- tetragonal Cu1 Ge2 La1 Ni1 (100) (I4̄m2), 8.3 Å film: WC (remark: doubtful: it includes the strain energy of another functional's geometry) surface energy 1.60 J/m2
- YB2C (Pbam), (100) surface, 13.4 Å film: r2SCAN meta-GGA surface energy 2.46 J/m2
- orthorhombic Ca1 La2 Zn1 (001) (Immm), 18.4 Å film: HSEsol+SOC (remark: doubtful: it includes the strain energy of another functional's geometry) surface energy 1.09 J/m2
- tetragonal Co1 Ru1 Sc2 (110) (P4/mmm), 6.6 Å film: HISS (remark: doubtful: it includes the strain energy of another functional's geometry) surface energy 2.33 J/m2
- VNiGa (P63/mmc), (11-20) surface, 6.2 Å film: r2SCAN meta-GGA surface energy 1.97 J/m2
- InGaSSe (P2/m), (100) surface, 9.4 Å film: HSE06 hybrid DFT (remark: doubtful: it includes the strain energy of another functional's geometry) surface energy 0.40 J/m2
- cubic Hf6 N1 Zr2 (111) (Fm3̄m), 15.4 Å film: HSE06 hybrid DFT (remark: doubtful: it includes the strain energy of another functional's geometry) surface energy 1.89 J/m2
- SrPbSe2 (P4/mmm), (110) surface, 18.4 Å film: r2SCAN meta-GGA (remark: doubtful) surface energy 0.21 J/m2